First-principles data

## PbBi$_{2}$Se$_{2}$S$_{2}$ [R$\bar{3}$m]
r2SCAN+rVV10 results
monolayer electron affinity χ: 4.97 eV
layer height h from lowest to highest nucleus: 10.28 Å
layer strain upon isolation from the bulk: -0.3 %
interlayer distance in the bulk crystal: 13.08 Å
shortest distance between atoms in adjacent layers: 3.70 Å

## diamond-cubic C, v$_\text{C}$-mediated B$_\text{C}$ diffusion, q=-2, unpaired electrons: 1
HSE06 results
three-dimensional migration energy: 3.72 eV
highest transition state energy for dopant hopping: 1.00 eV